Calculated properties

SrCrF5 [P212121] by r²SCAN+U -> maximum local spin magnetic moment μ_spin within a sphere 2.37 Bohr magnetons, average spin splitting within 1 eV below the valence band maximum 0.000 eV, avg. spin splitting (CBM to CBM + 1 eV) 0.00 eV, energy of the lowest competing magnetic order relative to the lowest altermagnetic order 0.1 meV per magnetic atom